First-principles data

Formula & Space group & System & Method & Remark & Result \\
\hline
TaCr2S6 & P-31m & - & SCAN+rVV10 & - & computed E$_{gap}$ 0.00 eV \\
MnFe$_5$Co$_2$ & Cmm2 & (010) surface, 3.9 Å thick film & HSE06 & - & net spin moment 2.69 μB per atom \\
Ta$_5$Mo$_3$ & P4/mmm & (110) surface, 9.1 Å thick film & r2SCAN & - & γ$_{surf}$ 2.73 J m-2 \\
CaZnIn & P31m & Ag substituting for Zn, 1 in 9 & r2SCAN & - & lattice parameter a 7.400 Å; lattice constant c 4.572 Å; average distance from the dopant site to its 6 nearest neighbors 2.937 Å; relative change in mean atomic volume 0.371 % \\
La$_3$CoBi & R$\bar{3}$m & Al incorporated on the Co sublattice (Al$_{Co}$), substituted fraction x = 1/7 & PBEsol & - & substitutional energy 2.68 eV \\
Ag$_4$Zn$_3$ & I4/mmm & (100) surface, 6.1 Å thick film & PBEsol & doubtful: the cells may differ in a second way, such as a distortion that only some of them made, so their differences needn't come from the stated change & density of states within about 0.2 eV of the Fermi energy 0.355 states/eV per atom \\
SrPd$_2$InSi & P4/nmm & - & LAK & doubtful: it includes the strain energy of another functional's geometry & ΔH$_f$ -0.64 eV/atom \\
TaSe2 & - & Sb substituting for Ta in a sheet, 1 in 12 & HSE06 & doubtful: it includes the strain energy of another functional's geometry & substitutional energy 2.64 eV \\
MgPt4Ni4 & I4/mmm & - & PBEsol & - & polycrystalline longitudinal sound velocity 4.706 km/s; S-wave velocity of the polycrystalline material 2.468 km/s; elastic Debye temperature θ$_D$ 349.1 K \\
Zr$_5$Te$_6$ & P$\bar{3}$m1 & Ti incorporated on the Zr sublattice (Ti$_{Zr}$) (site 4 of 4), substituted fraction x = 1/15 & SOGGA & - & substitutional energy 0.54 eV \\
CsZnInP$_2$ & C2/m & (110) surface, 11.9 Å thick film & PBEsol & - & computed E$_{gap}$ 0.76 eV \\
ordered In$_{0.125}$Ga$_{0.625}$Al$_{0.25}$P$_{0.25}$As$_{0.75}$ & Fmm2 & - & r2SCAN & - & D$_{calc}$ 4.686 g/cm³; average distance from each atom to its closest neighbor 2.438 Å; lattice parameter a 8.021 Å; unit cell dimension b 8.022 Å; lattice constant c 22.67 Å; average distance from In to its 4 nearest neighbors 2.591 Å \\
tungsten rhenium selenide (W₃ReSe₈) & Pmm2 & - & r²SCAN+D3(BJ) & - & lattice parameter a 3.285 Å; unit cell dimension b 13.07 Å; lattice constant c 5.723 Å \\
InSc$_3$O$_6$ & Cm & - & MACE-MPA-0 (machine-learned potential) & - & ΔH$_f$ -3.14 eV/atom \\
BaPd$_2$Ge & P6$_3$/mmc & (11$\bar{2}$0) surface, 8.8 Å thick film & r2SCAN & doubtful & density of states within about 0.2 eV of the Fermi energy 0.814 states/eV per atom \\
TaSnS$_2$Se$_2$ & P$\bar{1}$ & - & HSE12s & - & density of states within about 0.4 eV of the Fermi energy 0.282 states/eV per atom \\
NaSrCuF6 & P312 & - & r2SCAN & - & lattice parameter a 5.436 Å; lattice constant c 5.064 Å \\
TiPtS$_3$Se & Cm & - & r²SCAN+D3(BJ) & - & lattice parameter a 12.63 Å; unit cell dimension b 3.495 Å; lattice constant c 5.858 Å \\
BeCdHgS$_3$ & P3m1 & - & r2SCAN & - & ΔH$_f$ -0.60 eV/atom \\
Co$_2$NiCu$_2$ & I4mm & - & EAM (force field) & - & lowest q = 0 optical phonon frequency ν$_{opt}$ (minus sign if imaginary) 113.9 1/cm \\
NbRh2Cu & P4/mmm & neutral B interstitial, 32-atom cell, from the pure elements & PBEsol & - & ΔE$_f$ 1.02 eV \\
BaCu2Al & - & (11-20) film, about 13 Å thick (on the ordered crystal's own axes), with Ca for the outermost Ba & WC & doubtful & density of states within about 0.2 eV of the Fermi energy 0.716 states/eV per atom \\
NbVCu2Ge4 & P4mm & neutral H interstitial, 32-atom cell, from the pure elements & HSE06 & doubtful: it includes the strain energy of another functional's geometry & ΔE$_f$ 0.75 eV \\
VCr & Cmmm & (010) surface, 4.1 Å thick film & r²SCAN+rVV10 & doubtful: it includes the strain energy of another functional's geometry & γ$_{surf}$ 3.32 J m-2 \\
chalcopyrite ZnGeSb$_2$ & - & Sn incorporated on the Sb sublattice (Sn$_{Sb}$), substituted fraction x = 1/16 & HSE06 & - & substitutional energy 0.82 eV \\
ordered BeGe$_{0.5}$Si$_{0.5}$As$_{0.5}$P$_{1.5}$ & P1 & - & MACE-MPA-0+D3(BJ) (machine-learned potential) & - & volume per atom 17.2 Å³/atom \\
Zr$_3$Sb$_4$ & I4/mmm & Sc incorporated on the Zr sublattice (Sc$_{Zr}$) (14-fold site), substituted fraction x = 1/15 & PBEsol & - & density of states within about 0.4 eV of the Fermi energy 0.528 states/eV per atom \\
InGa$_4$AlSb$_6$ & Cm & - & r2SCAN & - & electron effective mass 0.06 mₑ \\
ordered Cs$_{0.5}$K$_{0.5}$PtO$_2$ & Pm & - & r2SCAN & - & density of states within about 0.4 eV of the Fermi energy 0.520 states/eV per atom \\
InSb$_2$Se & P$\bar{1}$ & (100) surface, 8.0 Å thick film & HSE06 & - & CBM depth below vacuum 4.36 eV \\
Ba$_4$PtPdBr$_2$ & P2/m & neutral Pd vacancy (V$_{Pd}$), 32-atom cell, chemical potentials of the pure elements & N12 & doubtful: it includes the strain energy of another functional's geometry & ΔE$_f$ 0.85 eV \\
MoTe$_2$ & - & Al incorporated on the Mo sublattice (Al$_{Mo}$) in a sheet, dopant: Al, 6.25% & PBEsol & - & cell spin magnetic moment 3 Bohr magnetons; highest spin magnetic moment among all atomic sites 0.321 Bohr magnetons \\